Computed values

Calculations on Cl on C's site next to vanadium (V, which isn't a vacancy) on Si's site in 4H-SiC in P63mc (4H polytype, charge +3, spin 1/2, on the quasi-cubic site of C and the quasi-cubic site of Si, about Cs symmetry, nucleus: C with 4 Si at 1.94 to 2.01 Å and 1 V at 2.22 Å, 2.22 Å from the atom with the most spin) with PBEsol on HSE06 geometries yield a carbon-13 contact hyperfine coupling of -4.91 MHz, a ¹³C anisotropic hyperfine parameter b (A∥ = a + 2b) of 2.76 MHz and a net spin within the atom's Voronoi cell of 0.025 electrons. Calculations on a magnesium–silicon defect pair (Mg_C–Si_C) in diamond (carbon) (charge +1, spin 1/2, about Cs symmetry, nucleus: C with 4 C at 1.48 to 1.57 Å, 1.48 Å from the atom with the most spin, mean of 2 alike) with r2SCAN on HSE06 geometries (remark: probably depends on the cell's size; in a test radical the isotropic part was over 25% off the all-electron value) yield a carbon-13 contact hyperfine coupling of -7.02 MHz and a ¹³C anisotropic hyperfine parameter b (A∥ = a + 2b) of 2.60 MHz.